Calculated properties

DFT-LDA predicts that a (010)-oriented VTi2CN2 surface (Immm) (8.3 Å slab) (remark: doubtful: it includes the strain energy of another functional's geometry) has a surface energy of 1.7 J/m². r2SCAN meta-GGA gives a (001)-oriented slab of Co2Fe (~8 Å slab cut parallel to the {0001} planes of the hexagonal parent structure) a magnetic moment of 2.1 μB per atom.